Calculated properties

Formula; Functional; Remark; Formation energy [eV per atom]
amorphous Si95Ti5 oxynitride with 30% N; DFT-r2SCAN; a learned potential made the glass; -2.263
amorphous GeAsTeS (atomic ratio Ge:As:Te:S = 24:5:35.5:35.5); r2SCAN+D3; a learned potential made the glass; -0.108
amorphous Si21.1Sc8.6Al6.1O64.2; DFT-r2SCAN; a learned potential made the glass; -3.107
amorphous GeSbTeS (atomic ratio Ge:Sb:Te:S = 17:20:54.8:8.2); r2SCAN+D3; a learned potential made the glass; -0.015
amorphous Sb24Ga8Te68; r2SCAN+D3; a learned potential made the glass; -0.051
amorphous Si58Mg22Ta20 oxynitride with 23% N; DFT-r2SCAN; a learned potential made the glass; -2.434
amorphous Si24.1Mg6.6La5.8O63.5; DFT-r2SCAN; a learned potential made the glass; -3.054
amorphous As27Sb12Se51.2Te9.8; r2SCAN+D3; a learned potential made the glass; -0.052
amorphous Si–Ta–Al–O–N (18.4 at.% Si, 11.6 at.% Ta, 6.1 at.% Al, 41.5 at.% O and 22.3 at.% N); DFT-r2SCAN; a learned potential made the glass; -2.187
amorphous GeSbTe (atomic ratio Ge:Sb:Te = 36:19:45); r2SCAN+D3; a learned potential made the glass; 0.055
amorphous Si–Sc–O–N (35.2 at.% Si, 1.9 at.% Sc, 42.1 at.% O and 20.8 at.% N); DFT-r2SCAN; a learned potential made the glass; -2.212
amorphous Si57Y33Ta10 oxide; DFT-r2SCAN; a learned potential made the glass; -3.207
amorphous GeSbS (atomic ratio Ge:Sb:S = 29:9:62); r2SCAN+D3; a learned potential made the glass; -0.260
amorphous La22.4Si13.1Y1.9O62.6; DFT-r2SCAN; a learned potential made the glass; -3.473
amorphous Si20.8Y11.1Al3.9O64.2; DFT-r2SCAN; a learned potential made the glass; -3.210
amorphous GeAsTeSe (atomic ratio Ge:As:Te:Se = 6:12:50.8:31.2); r2SCAN+D3; a learned potential made the glass; 0.043
amorphous Si–Y–O–N (22.6 at.% Si, 13.8 at.% Y, 59.2 at.% O and 4.5 at.% N); DFT-r2SCAN; a learned potential made the glass; -3.111
amorphous Si16.8Ta9.2Sc6.9O67.1; DFT-r2SCAN; a learned potential made the glass; -3.049
amorphous GaGeAsSeS (atomic ratio Ga:Ge:As:Se:S = 15:20:16:28.4:20.6); r2SCAN+D3; a learned potential made the glass; -0.284
amorphous Ge17Ga14As9Se31.2Te28.8; r2SCAN+D3; a learned potential made the glass; -0.185
amorphous Si–Al–Sc–O–N (23.6 at.% Si, 13.2 at.% Al, 1.9 at.% Sc, 44.1 at.% O and 17.2 at.% N); DFT-r2SCAN; a learned potential made the glass; -2.414
amorphous GaGeTe (atomic ratio Ga:Ge:Te = 13:11:76); r2SCAN+D3; a learned potential made the glass; -0.041
amorphous GeSiSbSe (atomic ratio Ge:Si:Sb:Se = 8:8:17:67); r2SCAN+D3; a learned potential made the glass; -0.221
amorphous Si23Sc9.9Y2.5O64.6; DFT-r2SCAN; a learned potential made the glass; -3.167